Calculated properties

At the HSE level, a Hf atom occupying a Mg lattice site (Hf<sub>Mg</sub>) in ZnMgSe<sub>2</sub> (space group P-4m2) (an ordered alloy) shows a zero phonon line (hole capture at charge +1) of 1.94 eV, a relaxation energy (hole capture at charge +1) of 0.36 eV, a mean phonon energy (hole capture at charge +1) of 26 meV, a lower bound on the Huang Rhys factor (hole capture at charge +1) of 13.7, a classical barrier to nonradiative capture (hole capture at charge +1) of 1.73 eV and an emission peak if radiative (hole capture at charge +1) of 1.58 eV. According to DD-RSH-CAM, Pb on Sc's site in ScAl7N8 (space group Cm) (an ordered alloy) (remark: a charge may not be stable; this method missed its lab check on levels) has a zero phonon line (hole capture at charge 0) of 4.36 eV, a relaxation energy (hole capture at charge 0) of 0.95 eV, a mean phonon energy (hole capture at charge 0) of 74 meV, a lower bound on the Huang Rhys factor (hole capture at charge 0) of 12.9, a classical barrier to nonradiative capture (hole capture at charge 0) of 3.05 eV and an emission peak if radiative (hole capture at charge 0) of 3.41 eV. According to r²SCAN with HSE06 band edges, a Pd atom occupying a Ge lattice site (Pd<sub>Ge</sub>) in quartz-type germanium(IV) oxide has a zero phonon line (hole capture at charge -1) of 3.18 eV, a relaxation energy (hole capture at charge -1) of 0.94 eV, a mean phonon energy (hole capture at charge -1) of 56 meV, a classical barrier to nonradiative capture (hole capture at charge -1) of 1.34 eV and an emission width at 300 K (hole capture at charge -1) of 0.60 eV.